tetragonal K2CdTiO4 (space group I-4) was studied in GW (G0W0 from r2SCAN), where its theoretical Eg^dir equals 5.103 eV. Within HSE06, CaIrO3-type Al2O3 (space group Cmcm) is found to have a theoretical Eg^dir of 6.512 eV. Experimentally, Al2O3 (α (corundum), R-3c) has a band gap of 9.0 eV (approximate value). Within evGW@r2SCAN, CaTeO3 (space group P21/c) is found to have a theoretical Eg^dir of 5.783 eV. Ca4H6BrCl (space group C2/m) (+3% uniaxial strain along [010], other dimensions held) was studied in SCAN, where its theoretical Eg^dir equals 2.361 eV. hexagonal ordered Ba0.5Sr0.5O (space group P-6m2) (uniaxial [11-20] strain of +2%) was studied in GW (G0W0 from PBE), where its theoretical Eg^dir equals 4.180 eV. Within HSE06, monoclinic ordered Mg0.6Zn0.3Hg0.1S0.2Te0.8 (space group Cm) (biaxially strained by +2% in the (100) plane, cell otherwise fixed) is found to have a theoretical Eg^dir of 1.691 eV, a strain energy per atom of 4.564 meV/atom and an average in-plane stress (tensile positive) of 1.159 GPa. monoclinic ordered Hg0.25Zn0.75S0.25Se0.75 (space group Cm) was studied in TASK, where its theoretical Eg^dir equals 1.803 eV. monoclinic strontium metatantalate (space group C2/m) ((100) plane strained biaxially by +1%) was studied in HSE06, where its theoretical Eg^dir equals 5.704 eV, its mh* (harmonic average over directions) equals 1.262 m_0, its strain energy per atom equals 1.640 meV/atom and its average in-plane stress (tensile positive) equals 1.966 GPa. In the lab, unstrained SrTa2O6 (orthorhombic, Pnma) shows a band gap of 4.4 eV. Within RS-DDH, K2BiSbO4 (space group C2) is found to have a theoretical Eg^dir of 3.514 eV. Sr3Pb2O7 (space group I4/mmm) was studied in vdW-DF2, where its theoretical Eg^dir equals 1.020 eV. Within HSE06+D3, trigonal In3Se2S (space group P3m1) is found to have a theoretical Eg^dir of 1.399 eV. rhombohedral Sr2HfPbO6 (space group R3) was studied in GW (G0W0 from r2SCAN), where its theoretical Eg^dir equals 4.021 eV. Within r2SCAN, Al7PAs2Sb4 (space group R3m) (at 4 GPa) is found to have a theoretical Eg^dir of 0.892 eV. orthorhombic scandium(III) selenide (space group Fddd) ((001) plane strained biaxially by +1%) was studied in r2SCAN, where its theoretical Eg^dir equals 1.009 eV. Experimentally, unstrained Sc2Se3 (Fddd) has a band gap of 2.13 eV. orthorhombic silicon diselenide (space group Ibam) (uniaxial [100] strain of +0.75%) was studied in SCAN0, where its theoretical Eg^dir equals 4.010 eV. Within rVV10, triclinic C18H14O2Se2 (space group P-1) (4 GPa) is found to have a theoretical Eg^dir of 0.793 eV.